{"formula": "SiO2(101) (α-cristobalite, 4.9 single silanols/nm²)", "case": "reaction O-Zr(NMe2)3* + H2S → O-Zr(NMe2)2(SH)* + HNMe2 (co-reactant's ligand exchange; following O-H* + Zr(NMe2)4 → O-Zr(NMe2)3* + HNMe2; the grafted Zr is bonded to one O and one OH of the surface), simulation box cross-sectional area: 1.63 nm2", "xc": "transition-state theory on r2SCAN+rVV10", "remark": "this method missed its lab check on barriers; the products lie above the transition state; the starting surface has a lower form", "log10 of the rate of crossing the barrier in s⁻¹ (from the gas at 1 Torr, per free site, 200 °C)": 4.8, "log10 of the rate of crossing the barrier in s⁻¹ (from the gas at 1 Torr, per free site, 300 °C)": 4.3, "log10 of the rate of crossing the barrier in s⁻¹ (from the gas at 1 Torr, per free site, 400 °C)": 4.0, "log10 of the rate constant of crossing the barrier in s⁻¹ (from the adsorbed state, 100 °C)": 10.0, "log10 of the rate constant of crossing the barrier in s⁻¹ (from the adsorbed state, 200 °C)": 10.4, "log10 of the rate constant of crossing the barrier in s⁻¹ (from the adsorbed state, 300 °C)": 10.7}
{"formula": "otherwise hydrogen-terminated diamond(111)", "case": "reaction H(g) + CH3* → CH4(g) (abstraction by a radical) at a surface C atom, H* on an C next to the site, 0.88 nm² cell", "xc": "transition-state theory on ωB97M-V//r2SCAN+rVV10", "remark": "r2SCAN+rVV10 missed its lab check on barriers", "log10 of the rate of crossing the barrier in s⁻¹ (from the gas at 1 Torr, per free site, 700 °C)": -1.9, "log10 of the rate of crossing the barrier in s⁻¹ (from the gas at 1 Torr, per free site, 900 °C)": -0.6, "log10 of the rate of crossing the barrier in s⁻¹ (from the gas at 1 Torr, per free site, 1100 °C)": 0.3}
{"formula": "otherwise clean GaAs(110)", "case": "reaction AsH3(g) + Cl* → AsH2* + HCl(g) (exchange with a surface group; the molecule's H atom bonds to the surface group's Cl atom, and the rest of the molecule stays on the surface) at a surface Ga atom, a neighbouring As bears H, 1.35 nm² cell", "xc": "transition-state theory on RPBE//r2SCAN+rVV10", "remark": "not checked against measurements; the barrier may be largely the molecule's release from another site", "log10 of the rate of crossing the barrier in s⁻¹ (from the gas at 1 Torr, per free site, 400 °C)": -5.6, "log10 of the rate of crossing the barrier in s⁻¹ (from the gas at 1 Torr, per free site, 550 °C)": -4.1, "log10 of the rate of crossing the barrier in s⁻¹ (from the gas at 1 Torr, per free site, 700 °C)": -3.1}
{"formula": "Ge(100)-(2×1):H, one H per surface dimer atom", "case": "reaction Ge-H* + WF6 → Ge-F* + WHF5 (ligand's swap with surface hydrogen), slab model with a 1.28 nm² lateral cell", "xc": "transition-state theory on rev-vdW-DF2//r2SCAN+rVV10", "remark": "not checked against measurements; a higher saddle may lie on the way; the products lie above the transition state", "log10 of the rate of crossing the barrier in s⁻¹ (from the gas at 1 Torr, per free site, 100 °C)": -8.9, "log10 of the rate of crossing the barrier in s⁻¹ (from the gas at 1 Torr, per free site, 200 °C)": -6.8, "log10 of the rate of crossing the barrier in s⁻¹ (from the gas at 1 Torr, per free site, 300 °C)": -5.3, "log10 of the rate of crossing the barrier in s⁻¹ (from the gas at 1 Torr, per free site, 400 °C)": -4.3, "log10 of the rate constant of crossing the barrier in s⁻¹ (from the adsorbed state, 100 °C)": -1.8, "log10 of the rate constant of crossing the barrier in s⁻¹ (from the adsorbed state, 200 °C)": 1.1}
{"formula": "4H-SiC(0001), with one H on each top Si atom", "case": "reaction Si-H* + WF6 → Si-WF5* + HF (ligand exchange on a hydrogen-ended surface), 0.98 nm² cell", "xc": "transition-state theory on HSE06-D3(BJ)//r2SCAN+rVV10 with a ωB97M-V cluster correction", "remark": "not checked against measurements; a lower path may exist; on the hexagonally stacked one of this polytype's two terraces", "log10 of the rate of crossing the barrier in s⁻¹ (from the gas at 1 Torr, per free site, 100 °C)": -38.9, "log10 of the rate of crossing the barrier in s⁻¹ (from the gas at 1 Torr, per free site, 200 °C)": -30.3, "log10 of the rate of crossing the barrier in s⁻¹ (from the gas at 1 Torr, per free site, 300 °C)": -24.7, "log10 of the rate of crossing the barrier in s⁻¹ (from the gas at 1 Torr, per free site, 400 °C)": -20.7, "log10 of the rate constant of crossing the barrier in s⁻¹ (from the adsorbed state, 100 °C)": -31.6, "log10 of the rate constant of crossing the barrier in s⁻¹ (from the adsorbed state, 200 °C)": -22.3}
{"formula": "AlN (000-1) surface, H-covered", "case": "reaction GeH4(g) + H* → GeH3* + H2(g) (exchange with a surface group; the molecule's Ge atom gives one of its own H atoms to the leaving group, and takes the surface's) at a surface N atom, 3/4 of top-layer atoms capped by H, 1.00 nm² supercell", "xc": "transition-state theory on RPBE//r2SCAN+rVV10", "remark": "not checked against measurements; a lower path may exist", "log10 of the rate of crossing the barrier in s⁻¹ (from the gas at 1 Torr, per free site, 1100 °C)": -3.6, "log10 of the rate of crossing the barrier in s⁻¹ (from the gas at 1 Torr, per free site, 1350 °C)": -1.9, "log10 of the rate of crossing the barrier in s⁻¹ (from the gas at 1 Torr, per free site, 1600 °C)": -0.6}
{"formula": "H-Si(111) surface with each top Si atom singly terminated", "case": "etch step (*Si)GeH2(OH) + H(g) → *Si• + GeH3(OH)(g) (H• breaking the last Ge-Si back bond, from the Ge side), simulation box with 1.15 nm² in-plane area", "xc": "transition-state theory on RPBE//r2SCAN+rVV10", "remark": "r2SCAN+rVV10 missed its lab check on barriers; a lower path may exist; for an etchant aimed at that atom, though a free one may go elsewhere; semilocal DFT tends to lower or remove radicals' barriers", "log10 of the rate of crossing the barrier in s⁻¹ (from the gas at 1 Torr, per free site, 25 °C)": 2.7, "log10 of the rate of crossing the barrier in s⁻¹ (from the gas at 1 Torr, per free site, 250 °C)": 3.8, "log10 of the rate of crossing the barrier in s⁻¹ (from the gas at 1 Torr, per free site, 600 °C)": 4.5}
{"formula": "GaN(0001) (0.75 ML OH + 0.25 ML H2O, occupying all Ga top sites)", "case": "etch step *Ga + *OH + HBr(g) → *Ga-Br + H2O(g) (HBr turning OH into H2O), periodic surface cell, 1.05 nm² in area", "xc": "transition-state theory on r2SCAN+rVV10", "remark": "not checked against measurements; a higher saddle may lie on the way; other bonds change too; the polar slab has an unscreened field; the products lie above the transition state; the saddle covers only a later part of the step; the saddle may be that of another motion; the surface is metastable, as it has a lower form", "log10 of the rate of crossing the barrier in s⁻¹ (from the gas at 1 Torr, per free site, 600 °C)": 4.2, "log10 of the rate constant of crossing the barrier in s⁻¹ (from the start of the path, 25 °C)": 7.7, "log10 of the rate constant of crossing the barrier in s⁻¹ (from the start of the path, 250 °C)": 9.6, "log10 of the rate constant of crossing the barrier in s⁻¹ (from the start of the path, 600 °C)": 10.7}
{"formula": "GaP(001)-(2×2):H", "case": "reaction Zn(C2H5)2(g) + H* → ZnC2H5* + C2H6(g) (exchange with a surface group; the molecule's C atom bonds to the surface group's H atom, and the rest of the molecule stays on the surface) at a surface P atom, H:dimer ratio 1:1, 1.18 nm² cell", "xc": "transition-state theory on HSE06-D3(BJ)//r2SCAN+rVV10", "remark": "not checked against measurements", "log10 of the rate of crossing the barrier in s⁻¹ (from the gas at 1 Torr, per free site, 400 °C)": 1.1, "log10 of the rate of crossing the barrier in s⁻¹ (from the gas at 1 Torr, per free site, 550 °C)": 1.3, "log10 of the rate of crossing the barrier in s⁻¹ (from the gas at 1 Torr, per free site, 700 °C)": 1.5, "log10 of the rate constant of crossing the barrier in s⁻¹ (from the adsorbed state, 400 °C)": 6.8, "log10 of the rate constant of crossing the barrier in s⁻¹ (from the adsorbed state, 550 °C)": 7.9, "log10 of the rate constant of crossing the barrier in s⁻¹ (from the adsorbed state, 700 °C)": 8.7}
{"formula": "SnF4 (001)", "case": "ligand transfer F* + BCl3 → Cl* + BFCl2, which hands Cl to a top Sn atom (originally bonded to 6 F; already with 1 Cl in place of as many F), periodic surface cell, 1.65 nm² in area", "xc": "transition-state theory on ωB97M-V//r2SCAN+rVV10", "remark": "r2SCAN+rVV10 missed its lab check on barriers; the products lie above the transition state", "log10 of the rate of crossing the barrier in s⁻¹ (from the gas at 1 Torr, per free site, 150 °C)": -6.3, "log10 of the rate of crossing the barrier in s⁻¹ (from the gas at 1 Torr, per free site, 250 °C)": -5.0, "log10 of the rate of crossing the barrier in s⁻¹ (from the gas at 1 Torr, per free site, 350 °C)": -4.1, "log10 of the rate constant of crossing the barrier in s⁻¹ (from the adsorbed state, 150 °C)": 1.6, "log10 of the rate constant of crossing the barrier in s⁻¹ (from the adsorbed state, 250 °C)": 3.3, "log10 of the rate constant of crossing the barrier in s⁻¹ (from the adsorbed state, 350 °C)": 4.6}
{"formula": "fluorinated cubic bixbyite In2O3(111) with F density 10.1 nm⁻²", "case": "etch step *InF3 + HF(g) → *InF3-F + H (on 1 O) (HF splitting its H-F bond), at a site with one In that starts bonded to O at 2.09, O at 2.17, O at 2.29, F at 2.11, F at 2.16 and F at 2.24 Å, 1.78 nm² cell", "xc": "transition-state theory on r2SCAN+rVV10", "remark": "not checked against measurements; a barrierless path may exist; a higher saddle may lie on the way; a lower path may exist; a surface atom is also pulled from its site; the surface has many forms, and lower ones may exist", "log10 of the rate of crossing the barrier in s⁻¹ (from the gas at 1 Torr, per free site, 250 °C)": -0.6, "log10 of the rate of crossing the barrier in s⁻¹ (from the gas at 1 Torr, per free site, 600 °C)": 0.7, "log10 of the rate constant of crossing the barrier in s⁻¹ (from the adsorbed state, 25 °C)": -9.0, "log10 of the rate constant of crossing the barrier in s⁻¹ (from the adsorbed state, 250 °C)": 0.5, "log10 of the rate constant of crossing the barrier in s⁻¹ (from the adsorbed state, 600 °C)": 5.6}
{"formula": "Cl-covered Ge(001)-2×1", "case": "reaction Ge2H6(g) + Cl* → GeH3* + GeH3Cl(g) (exchange with a surface group; the two bonds swap partners) at a surface Sn atom next to Ge, 2.56 nm² cell", "xc": "transition-state theory on ωB97M-V//r2SCAN+rVV10 with a CCSD(T) cluster correction", "remark": "not checked against measurements; other bonds change too", "log10 of the rate of crossing the barrier in s⁻¹ (from the gas at 1 Torr, per free site, 300 °C)": -10.1, "log10 of the rate of crossing the barrier in s⁻¹ (from the gas at 1 Torr, per free site, 400 °C)": -8.2, "log10 of the rate of crossing the barrier in s⁻¹ (from the gas at 1 Torr, per free site, 500 °C)": -6.7, "log10 of the rate constant of crossing the barrier in s⁻¹ (from the adsorbed state, 300 °C)": -1.7, "log10 of the rate constant of crossing the barrier in s⁻¹ (from the adsorbed state, 400 °C)": 0.6, "log10 of the rate constant of crossing the barrier in s⁻¹ (from the adsorbed state, 500 °C)": 2.4}
{"formula": "amorphous Si3N4 with F and NH surface densities of 4.3 and 4.3 nm⁻², respectively", "case": "etch step (*N)2SiF2 + ClF3(g) → (*N)SiF3 + *N(ClF2) (ClF3 breaking the Si-N back bond; once the site has reacted with 1 HF), at the silicon atom that originally has 1.58 and 1.58 Å Si-F bonds and 1.72 and 1.74 Å Si-N bonds, losing the 1.72 Å bond, 1.16 nm² per cell", "xc": "transition-state theory on RPBE//r2SCAN+rVV10", "remark": "r2SCAN+rVV10 missed its lab check on barriers; a lower path may exist; its edge-sharing tetrahedra may be unusually reactive; one patch of a glass that a learned potential made; one site of one small amorphous model; the surface is metastable, as it has a lower form", "log10 of the rate of crossing the barrier in s⁻¹ (from the gas at 1 Torr, per free site, 25 °C)": -11.4, "log10 of the rate of crossing the barrier in s⁻¹ (from the gas at 1 Torr, per free site, 250 °C)": -5.4, "log10 of the rate of crossing the barrier in s⁻¹ (from the gas at 1 Torr, per free site, 600 °C)": -2.0}
{"formula": "hydroxylated (0001) surface of α-Al2O3 with a bridging OH density of 15.3 nm⁻²", "case": "reaction O-Al(OiPr)2* + H2O → O-Al(OH)(OiPr)* + iPrOH (co-reactant's ligand exchange; following O-H* + Al(OiPr)3 → O-Al(OiPr)2* + iPrOH; the grafted Al is bonded to one O and two OH of the surface), slab model with a 1.37 nm² lateral cell", "xc": "transition-state theory on rev-vdW-DF2//r2SCAN+rVV10", "remark": "r2SCAN+rVV10 missed its lab check on barriers; the products lie above the transition state", "log10 of the rate of crossing the barrier in s⁻¹ (from the gas at 1 Torr, per free site, 200 °C)": 4.7, "log10 of the rate of crossing the barrier in s⁻¹ (from the gas at 1 Torr, per free site, 300 °C)": 4.2, "log10 of the rate of crossing the barrier in s⁻¹ (from the gas at 1 Torr, per free site, 400 °C)": 3.8, "log10 of the rate constant of crossing the barrier in s⁻¹ (from the adsorbed state, 100 °C)": 8.9, "log10 of the rate constant of crossing the barrier in s⁻¹ (from the adsorbed state, 200 °C)": 9.7, "log10 of the rate constant of crossing the barrier in s⁻¹ (from the adsorbed state, 300 °C)": 10.3}
{"formula": "bare InAs(110) surface", "case": "etch step SF4(g) → 2 F (each on 1 In) + SF2 (on 1 As) (SF4 breaking its S-F bond), periodic surface cell, 1.57 nm² in area", "xc": "transition-state theory on rev-vdW-DF2//r2SCAN+rVV10", "remark": "not checked against measurements; the saddle may be that of another motion", "log10 of the rate of crossing the barrier in s⁻¹ (from the gas at 1 Torr, per free site, 600 °C)": 4.2, "log10 of the rate constant of crossing the barrier in s⁻¹ (from the start of the path, 25 °C)": 11.3, "log10 of the rate constant of crossing the barrier in s⁻¹ (from the start of the path, 250 °C)": 11.7, "log10 of the rate constant of crossing the barrier in s⁻¹ (from the start of the path, 600 °C)": 12.0}
{"formula": "hydroxylated anatase TiO2(001) surface with a terminal OH density of 4.7 nm⁻²", "case": "reaction O-Ti(OtBu)3* + H2O → O-Ti(OH)(OtBu)2* + tBuOH (co-reactant's ligand exchange; following O-H* + Ti(OtBu)4 → O-Ti(OtBu)3* + tBuOH; the grafted Ti is bonded to one O and one OH of the surface), slab model with a 1.28 nm² lateral cell", "xc": "transition-state theory on rev-vdW-DF2//r2SCAN+rVV10", "remark": "r2SCAN+rVV10 missed its lab check on barriers; the products lie above the transition state", "log10 of the rate of crossing the barrier in s⁻¹ (from the gas at 1 Torr, per free site, 100 °C)": 3.7, "log10 of the rate of crossing the barrier in s⁻¹ (from the gas at 1 Torr, per free site, 200 °C)": 3.3, "log10 of the rate of crossing the barrier in s⁻¹ (from the gas at 1 Torr, per free site, 300 °C)": 3.0, "log10 of the rate of crossing the barrier in s⁻¹ (from the gas at 1 Torr, per free site, 400 °C)": 2.8, "log10 of the rate constant of crossing the barrier in s⁻¹ (from the adsorbed state, 100 °C)": 7.4, "log10 of the rate constant of crossing the barrier in s⁻¹ (from the adsorbed state, 200 °C)": 8.5}
{"formula": "surface-fluorinated β-Ga2O3(010), 11.6 F nm⁻²", "case": "ligand transfer F* + SiF3Cl → Cl* + SiF4, which hands Cl to a top Ga atom (originally bonded to 3 F and 2 O), periodic surface cell, 1.37 nm² in area", "xc": "transition-state theory on rev-vdW-DF2//r2SCAN+rVV10", "remark": "r2SCAN+rVV10 missed its lab check on barriers; the barrier may be largely the molecule's release from another site; the surface is metastable, as it has a lower form", "log10 of the rate of crossing the barrier in s⁻¹ (from the gas at 1 Torr, per free site, 150 °C)": 0.5, "log10 of the rate of crossing the barrier in s⁻¹ (from the gas at 1 Torr, per free site, 250 °C)": 0.4, "log10 of the rate of crossing the barrier in s⁻¹ (from the gas at 1 Torr, per free site, 350 °C)": 0.3, "log10 of the rate constant of crossing the barrier in s⁻¹ (from the adsorbed state, 150 °C)": 7.3, "log10 of the rate constant of crossing the barrier in s⁻¹ (from the adsorbed state, 250 °C)": 8.3, "log10 of the rate constant of crossing the barrier in s⁻¹ (from the adsorbed state, 350 °C)": 9.0}
{"formula": "bare rutile GeO2(110)", "case": "etch step PF3(g) → F (on 1 Ge) + PF2 (on 1 O) (PF3 breaking its P-F bond), 1.07 nm² cell", "xc": "transition-state theory on rev-vdW-DF2//r2SCAN+rVV10", "remark": "not checked against measurements; sensitive to the slab's thickness", "log10 of the rate of crossing the barrier in s⁻¹ (from the gas at 1 Torr, per free site, 25 °C)": -0.9, "log10 of the rate of crossing the barrier in s⁻¹ (from the gas at 1 Torr, per free site, 250 °C)": -0.2, "log10 of the rate of crossing the barrier in s⁻¹ (from the gas at 1 Torr, per free site, 600 °C)": 0.4, "log10 of the rate constant of crossing the barrier in s⁻¹ (from the adsorbed state, 25 °C)": 3.0, "log10 of the rate constant of crossing the barrier in s⁻¹ (from the adsorbed state, 250 °C)": 7.0, "log10 of the rate constant of crossing the barrier in s⁻¹ (from the adsorbed state, 600 °C)": 9.1}
{"formula": "bare (110) surface of In0.5Ga0.5As", "case": "etch step *AsH + HBr(g) → Br (on 1 In) + *AsH-H (HBr splitting its H-Br bond; once the site has reacted with 1 HBr), simulation box with 1.46 nm² in-plane area", "xc": "transition-state theory on r2SCAN+rVV10", "remark": "not checked against measurements; a barrierless path may exist; a lower path may exist; the alloy is an ordered stand-in", "log10 of the rate of crossing the barrier in s⁻¹ (from the gas at 1 Torr, per free site, 250 °C)": 2.6, "log10 of the rate of crossing the barrier in s⁻¹ (from the gas at 1 Torr, per free site, 600 °C)": 2.9, "log10 of the rate constant of crossing the barrier in s⁻¹ (from the adsorbed state, 25 °C)": 0.3, "log10 of the rate constant of crossing the barrier in s⁻¹ (from the adsorbed state, 250 °C)": 5.9, "log10 of the rate constant of crossing the barrier in s⁻¹ (from the adsorbed state, 600 °C)": 8.9}
{"formula": "Si0.5Ge0.5(100)(2×1) with two H per dimer (one on each atom)", "case": "etch step (*Ge)(*Si)(*SiH)Ge(OH) + H2O(g) → (*Ge)(*SiH)Ge(OH)2 + *SiH (H2O breaking the Ge-Si back bond), Ge bound before reaction to one O (1.81 Å), two Si (2.40 and 2.48 Å) and another Ge (2.45 Å), of which the 2.40 Å bond breaks, 1.22 nm² in-plane cell", "xc": "transition-state theory on r2SCAN+rVV10", "remark": "this method missed its lab check on barriers; one random arrangement of the alloy", "log10 of the rate of crossing the barrier in s⁻¹ (from the gas at 1 Torr, per free site, 25 °C)": -19.1, "log10 of the rate of crossing the barrier in s⁻¹ (from the gas at 1 Torr, per free site, 250 °C)": -10.2, "log10 of the rate of crossing the barrier in s⁻¹ (from the gas at 1 Torr, per free site, 600 °C)": -5.3, "log10 of the rate constant of crossing the barrier in s⁻¹ (from the adsorbed state, 25 °C)": -17.1, "log10 of the rate constant of crossing the barrier in s⁻¹ (from the adsorbed state, 250 °C)": -5.0, "log10 of the rate constant of crossing the barrier in s⁻¹ (from the adsorbed state, 600 °C)": 1.4}
{"formula": "beta-ZrF4 (100)", "case": "ligand transfer F* + HBr → Br* + HF, which hands Br to a top Zr atom (originally bonded to 6 F), periodic surface cell, 1.54 nm² in area", "xc": "transition-state theory on r2SCAN+rVV10", "remark": "this method missed its lab check on barriers; a barrierless path may exist; the products lie above the transition state", "log10 of the rate of crossing the barrier in s⁻¹ (from the gas at 1 Torr, per free site, 150 °C)": 2.7, "log10 of the rate of crossing the barrier in s⁻¹ (from the gas at 1 Torr, per free site, 250 °C)": 2.6, "log10 of the rate of crossing the barrier in s⁻¹ (from the gas at 1 Torr, per free site, 350 °C)": 2.5, "log10 of the rate constant of crossing the barrier in s⁻¹ (from the adsorbed state, 150 °C)": 6.3, "log10 of the rate constant of crossing the barrier in s⁻¹ (from the adsorbed state, 250 °C)": 7.5, "log10 of the rate constant of crossing the barrier in s⁻¹ (from the adsorbed state, 350 °C)": 8.3}
{"formula": "bare GaSb(110)", "case": "reaction Zn(CH3)2(g) → ZnCH3* + CH3* (dissociative adsorption; ZnCH3 goes to the Sb atom and CH3 to the Ga atom) at two bonded surface atoms (bare Ga and bare Sb), slab model with a 1.58 nm² lateral cell", "xc": "transition-state theory on ωB97M-V//r2SCAN+rVV10", "remark": "r2SCAN+rVV10 missed its lab check on barriers", "log10 of the rate of crossing the barrier in s⁻¹ (from the gas at 1 Torr, per free site, 400 °C)": 4.2, "log10 of the rate of crossing the barrier in s⁻¹ (from the gas at 1 Torr, per free site, 550 °C)": 3.9, "log10 of the rate of crossing the barrier in s⁻¹ (from the gas at 1 Torr, per free site, 700 °C)": 3.6, "log10 of the rate constant of crossing the barrier in s⁻¹ (from the adsorbed state, 400 °C)": 9.6, "log10 of the rate constant of crossing the barrier in s⁻¹ (from the adsorbed state, 550 °C)": 10.1, "log10 of the rate constant of crossing the barrier in s⁻¹ (from the adsorbed state, 700 °C)": 10.5}
{"formula": "InN (000-1) face covered with adsorbed hydrogen", "case": "reaction Al(CH3)3(g) + H* → Al(CH3)2* + CH4(g) (exchange with a surface group; the molecule's C atom bonds to the surface group's H atom, and the rest of the molecule stays on the surface) at a surface N atom, θ_H = 0.75 ML, cell area 1.30 nm²", "xc": "transition-state theory on RPBE//r2SCAN+rVV10", "remark": "not checked against measurements", "log10 of the rate of crossing the barrier in s⁻¹ (from the gas at 1 Torr, per free site, 550 °C)": -1.9, "log10 of the rate of crossing the barrier in s⁻¹ (from the gas at 1 Torr, per free site, 700 °C)": -1.5, "log10 of the rate constant of crossing the barrier in s⁻¹ (from the adsorbed state, 400 °C)": 4.4, "log10 of the rate constant of crossing the barrier in s⁻¹ (from the adsorbed state, 550 °C)": 6.2, "log10 of the rate constant of crossing the barrier in s⁻¹ (from the adsorbed state, 700 °C)": 7.4}